Simulation summary

the reaction CHCHCHCCCHO* + O* → CCHCHCCCHO* + OH* on Ir(211) by rev-vdW-DF2 (remark: this method missed its lab check) => activation barrier from the separately adsorbed reactants 1.74 eV
SiN(CH<sub>3</sub>)<sub>2</sub>(ads) + H(ads) → HN(CH<sub>3</sub>)<sub>2</sub>(ads) + Si(ads) on Si-terminated NiSi<sub>2</sub>(111) by rev-vdW-DF2 (remark: this method missed its lab check; the saddle is only one stage's, and another may be higher; DFT didn't follow the whole path) => activation barrier from the separately adsorbed reactants 0.93 eV
*CH<sub>2</sub>CHCHCH<sub>2</sub> + *O → *CH<sub>2</sub>CHCCH<sub>2</sub> + *OH on Rh(211) by rev-vdW-DF2 (remark: this method missed its lab check) => activation barrier from the separately adsorbed reactants 1.68 eV
conversion of surface-bound cyclo[C(C(C)(CH<sub>3</sub>))CHCHC(CH)CHCH] to cyclo[C(C(C)(CH<sub>3</sub>))CHCHC(C)CHCH] by O adatoms, with OH* as co-product, on Ru(10-11) by r2SCAN+rVV10//rev-vdW-DF2 (remark: the same calculation in rev-vdW-DF2 missed its lab check) => activation barrier from the separately adsorbed reactants 1.29 eV
the reaction Sc(N(CH3)2)2* + H* → Sc(N(CH3)2)* + HN(CH3)2* on Al/Sc-terminated Al3Sc(111) by r2SCAN+rVV10//rev-vdW-DF2 (remark: the same calculation in rev-vdW-DF2 missed its lab check; the saddle is only one stage's, and another may be higher; DFT didn't follow the whole path) => activation barrier from the separately adsorbed reactants 1.37 eV
reaction of adsorbed PtCl2(CO)2 with adsorbed H to give adsorbed PtCl(CO)2 and HCl on silicon-terminated PtSi(011) (lattice constants b < a < c) by RPBE//rev-vdW-DF2 (remark: a pose with a barely broken bond is lower; further bonds break past the saddle) => activation barrier from the separately adsorbed reactants 0.73 eV
*CH<sub>2</sub>NC + *O → *CHNC + *OH on Co(0001) by r2SCAN+rVV10//rev-vdW-DF2 (remark: the same calculation in rev-vdW-DF2 missed its lab check) => activation barrier from the separately adsorbed reactants 1.01 eV
TaBr<sub>5</sub>* + AlI<sub>3</sub>* → AlBrI<sub>3</sub>* + TaBr<sub>4</sub>* step on the (110) surface of Al<sub>3</sub>Ta with Al termination by optB88-vdW//rev-vdW-DF2 (remark: the same calculation in rev-vdW-DF2 missed its lab check; further bonds break past the saddle) => activation barrier from the separately adsorbed reactants 0.68 eV
*CH<sub>3</sub>NC(CH<sub>3</sub>)NCHO + *O → *CH<sub>3</sub>NC(CH<sub>3</sub>)NCO + *OH on Cu(111) by optB88-vdW//rev-vdW-DF2 (remark: the same calculation in rev-vdW-DF2 missed its lab check) => activation barrier from the separately adsorbed reactants 1.39 eV
*Mo(CH<sub>3</sub>)F<sub>5</sub> + *H → *MoF<sub>5</sub> + *CH<sub>4</sub> on Mo(111) by rev-vdW-DF2 (remark: this method missed its lab check; a much lower path may exist; further bonds break past the saddle) => activation barrier from the separately adsorbed reactants 1.12 eV
the reaction Al(C2H5)3* + CuI* → Al(C2H5)3I* + Cu* on Al-terminated θ-CuAl2(001) by rev-vdW-DF2 (remark: this method missed its lab check; the surface itself rearranges; further bonds break past the saddle) => activation barrier from the separately adsorbed reactants 0.51 eV
reaction Ti(Cp)* + H* → Ti* + CpH* on Al-terminated γ-TiAl(110) by rev-vdW-DF2 (remark: this method missed its lab check; only an estimate, as no saddle converged) => activation barrier from the separately adsorbed reactants 2.95 eV
the reaction SiI* + H* → HI* + Si* on Si-terminated tetragonal MoSi2(112) precovered with 7.3 Si per nm², 1.24 nm² cell by r2SCAN+rVV10//rev-vdW-DF2 (remark: the same calculation in rev-vdW-DF2 missed its lab check on clean surfaces' barriers; the surface itself rearranges; the layer rearranges into a lower form than its reference; an adsorbed state may be short-lived; the search may have missed a lower arrangement of the layer; only an estimate, as no saddle converged) => activation barrier from the separately adsorbed reactants 2.41 eV
elementary step Al(CH<sub>3</sub>CH(CH<sub>2</sub>)CH<sub>3</sub>)3* + TiCl<sub>4</sub>* → Al(CH<sub>3</sub>CH(CH<sub>2</sub>)CH<sub>3</sub>)3Cl* + TiCl<sub>3</sub>* over Al<sub>3</sub>Ti(110) with Al termination by RPBE//rev-vdW-DF2 (remark: the saddle is only one stage's, and another may be higher; DFT didn't follow the whole path) => activation barrier from the separately adsorbed reactants 1.11 eV
elementary step *WBr5 + *BH2 → *WBr4 + *BH2Br on the W(110) surface by optB88-vdW//rev-vdW-DF2 (remark: the same calculation in rev-vdW-DF2 missed its lab check; only an estimate, as no saddle converged) => activation barrier from the separately adsorbed reactants 0.19 eV
the reaction NH* + O* → OH* + N* on Sc/Si-terminated ScSi(010) (axes c < a < b) by RPBE//rev-vdW-DF2 (remark: the program warned about an electronic state; a lower minimum lies just before the saddle) => activation barrier from the separately adsorbed reactants 0.28 eV
formation of Ir(PF<sub>3</sub>)<sub>4</sub>* and H<sub>2</sub>* from IrH(PF<sub>3</sub>)<sub>4</sub>* and H* on the Si-terminated (011) facet of IrSi (unit cell with b < a < c) by rev-vdW-DF2 (remark: this method missed its lab check) => activation barrier from the separately adsorbed reactants 0.98 eV
surface reaction SiH<sub>4</sub>_ads + F_ads → SiH<sub>3</sub>_ads + HF_ads on Si-terminated TaSi<sub>2</sub>(10-12) by optB88-vdW//rev-vdW-DF2 (remark: the same calculation in rev-vdW-DF2 missed its lab check; the surface itself rearranges; the barrier may be far too high, as the path may not begin at the reactant's lowest pose) => activation barrier from the separately adsorbed reactants 1.64 eV
reaction NH* + O* → OH* + N* on Si-terminated C49-TiSi2(021) (axes a < c < b) by r2SCAN+rVV10//rev-vdW-DF2 (remark: the same calculation in rev-vdW-DF2 missed its lab check; the barrier may be too low, as DFT didn't follow the whole path) => activation barrier from the separately adsorbed reactants 1.09 eV
surface reaction IrH(CO)<sub>3</sub>* + H* ⟶ Ir(CO)<sub>3</sub>* + H<sub>2</sub>* on the Al/Ir-terminated IrAl(110) slab by optB88-vdW//rev-vdW-DF2 (remark: the same calculation in rev-vdW-DF2 missed its lab check; only an estimate, as no saddle converged) => activation barrier from the separately adsorbed reactants 1.14 eV
surface reaction Co(CH<sub>3</sub>)Cl* + H* ⟶ CoCl* + CH<sub>4</sub>* on the Al/Co-terminated CoAl(110) slab by RPBE//rev-vdW-DF2 (remark: the saddle is only one stage's, and another may be higher; DFT didn't follow the whole path) => activation barrier from the separately adsorbed reactants 0.40 eV
surface reaction H<sub>2</sub>O_ads + Cl_ads → HCl_ads + OH_ads on Al-terminated RuAl(100) by optB88-vdW//rev-vdW-DF2 (remark: the same calculation in rev-vdW-DF2 missed its lab check; a lower minimum lies just before the saddle) => activation barrier from the separately adsorbed reactants 0.92 eV
surface reaction Rh(CH<sub>3</sub>)(PF<sub>3</sub>)<sub>2</sub>* + H* ⟶ Rh(PF<sub>3</sub>)<sub>2</sub>* + CH<sub>4</sub>* on the Al/Rh-terminated RhAl(110) slab by optB88-vdW//rev-vdW-DF2 (remark: the same calculation in rev-vdW-DF2 missed its lab check) => activation barrier from the separately adsorbed reactants 0.46 eV
reaction Ta(N(CH3)2)(NH2)* + H* → Ta(NH2)* + HN(CH3)2* on N-terminated ε-TaN(10-11) by RPBE//rev-vdW-DF2 => activation barrier from the separately adsorbed reactants 2.25 eV